SevenNet-l3i5 (machine-learned potential) predicts that t-zirconium dioxide has a formation energy from the elements of -3.31 eV atom⁻¹. When ZrO2 (phase not stated) is measured, the formation enthalpy is -3.74 eV/atom (298 K).
GW (G₀W₀@PBE) gives hexagonal zinc selenide a computed smallest valence-to-conduction band gap at the same k-point of 2.150 eV. Measurements on it find a band gap of 2.8 eV (wurtzite, 0 K, direct).
PBE gives BiCuOTe (P4/nmm, No. 129) (ε_[001] = -3%, uniaxial) (remark: doubtful) a DOS near EF (about ±0.2 eV) of 0.074 states/eV per atom.
SCAN gives Ni6In2BiSb (Pmm2) a DOS near EF (about ±0.2 eV) of 0.556 states/eV per atom.
optB88-vdW predicts that GaInSTe (Fmmm, No. 69) has a volume of 28.3 Å³ per atom.
r2SCAN+rVV10 gives Na2NbO6Ta (R-3, No. 148) (ε_[0001] = -2%, uniaxial) (remark: doubtful) an electron effective mass m* of 0.50 m_0.
MACE-MPA-0 (machine-learned potential) predicts that MgZr2O5 (Cmcm) (-1.5% biaxial strain in the (001) plane) has a volume of 13.8 Å³ per atom.
PBEsol gives AsBiGa2 (P-4m2, No. 115) (in the unit cell of Ga2AsSb) (remark: doubtful) a G_VRH of 24.21 GPa, a VRH Young's modulus of 64.72 GPa, an elastic modulus C11 of 99.01 GPa, an elastic modulus C12 of 46.86 GPa, an elastic modulus C13 of 52.21 GPa and an elastic modulus C33 of 93.61 GPa.
PBEsol predicts that ordered SnSe0.5Te0.5 (R-3m, No. 166) has a theoretical density of 6.479 g/cc, an average nearest-neighbor distance ⟨dNN⟩ of 3.020 angstrom, a cell parameter a of 4.324 angstrom, a unit cell dimension c of 21.08 angstrom and an average distance from the Sn site to its 6 nearest neighbors of 3.054 angstrom.
PBE gives O5SnW (I4mm, No. 107) a theoretical density of 4.746 g/cc, an average nearest-neighbor distance ⟨dNN⟩ of 1.872 angstrom, a cell parameter a of 5.342 angstrom, a unit cell dimension c of 9.378 angstrom and an average distance from the Sn site to its 5 nearest neighbors of 2.006 angstrom.
PBE gives GaInN4Sc2 (P-42m, No. 111) an elastic modulus C33 of 178.2 GPa and an elastic modulus C44 of 64.17 GPa.
vdW-DF-cx gives LiZnNbO4 (P4122) (-0.8% uniaxial strain along [001]) a computed smallest valence-to-conduction band gap at the same k-point of 3.052 eV.
PBE+U predicts that BaMnSe2O7 (Ama2) has a maximum site-projected spin moment of 4.100 μB.
PBEsol gives half-Heusler HfNiPb a lowest ω_opt(Γ) (< 0 if imaginary) of 143.5 cm⁻¹.
PBE gives AgCoCu2 (P-6m2, No. 187) a magnetic moment of 0.42 μB/atom.
PBEsol predicts that CdSeTeZn (P3m1, No. 156) (ε_[11-20] = -0.8%, uniaxial) has a ⟨ε⊥⟩ of 0.252 %.
vdW-DF-cx gives La3O6Y (R-3, No. 148) (remark: doubtful: it includes the strain energy of another functional's geometry) a formation energy from the elements of -3.64 eV atom⁻¹.
PBEsol predicts that BiFe2O6Ti (R3, No. 146) ((11-20) biaxial strain, ε∥ = -3%, ε⊥ = 0) (remark: doubtful) has a ΔE vs. the undeformed cell of 22.28 meV/atom.
PET-OMat-S (machine-learned potential) gives Hf2PtSi4W (Pm, No. 6) a K0 of 159 GPa.
SCAN predicts that ordered Sc0.875Ga0.125N (P2/m, No. 10) (remark: doubtful: it includes the strain energy of another functional's geometry) has a formation energy from the elements of -1.94 eV atom⁻¹.
PBE predicts that Zr2Fe3Ge (P63/mmc) (+2% uniaxial strain along [0001]) has a DOS near EF (about ±0.4 eV) of 0.628 states/eV per atom, a degree of spin polarisation around EF of -5.09 %, a maximum site-projected spin moment of 1.814 μB, a ΔE vs. the undeformed cell of 4.230 meV/atom and a stress along the uniaxial loading direction (positive for tension) of 4.503 GPa.
LDA predicts that B1 indium monoselenide has a DOS near EF (about ±0.2 eV) of 0.460 states/eV per atom, an avg. Fermi velocity vF of 9.185 10⁵ m/s, a G_VRH of 18.82 GPa, a VRH Young's modulus of 51.48 GPa, an elastic modulus C11 of 98.56 GPa and an elastic modulus C12 of 47.92 GPa.
PBEsol gives γ′-CFe4 a magnetic moment of 1.58 μB/atom.
HSE06@PBE predicts that ILuPTl (R3m, No. 160) ((0001) biaxial strain, ε∥ = -3.6%, ε⊥ = 0) has a computed smallest valence-to-conduction band gap at the same k-point of 3.051 eV.